First-principles data

TM predicts that the Si$_{Ti}$ defect in delta′-dititanium nitride (x_Si = 5%) has a density of states within about 0.4 eV of the Fermi level of 0.488 states/eV per atom.
HSE12 gives a neutral O vacancy (site 8 of 9) in TiNbO4 [Cm] (36-atom cell) (remark: doubtful: the run may have ended in a false, metastable or unconverged electronic or spin state) a density of states within about 0.4 eV of the Fermi level of 0.136 states/eV per atom.
LDA gives Ir$_2$Ti$_2$SiGe [Pmn2$_1$, No. 31] a density of states within about 0.4 eV of the Fermi level of 0.670 states/eV per atom.
r2SCAN predicts that the neutral V$_{Nb}$ defect (site 3 of 6) in IrNb$_{14}$Ta [Cmmm, No. 65] (32-atom supercell) has a density of states within about 0.4 eV of the Fermi level of 1.161 states/eV per atom.
r2SCAN gives V substituting for Mo (site 3 of 3) in Ta6WMo5 [C2/m] (1 in 10) a density of states within about 0.4 eV of the Fermi level of 0.823 states/eV per atom.
HSE06 predicts that the neutral Hf$_{Co}$ defect in CoHfSi [Pnma, No. 62] (24-atom supercell) has a density of states within about 0.4 eV of the Fermi level of 0.431 states/eV per atom.
r2SCAN gives CuY$_2$Se [R$\bar{3}$m, No. 166] a density of states within about 0.4 eV of the Fermi level of 0.696 states/eV per atom.
r2SCAN predicts that a neutral Nb vacancy in VTa2NbC4 [I-4m2] (32-atom cell) has a density of states within about 0.4 eV of the Fermi level of 0.348 states/eV per atom.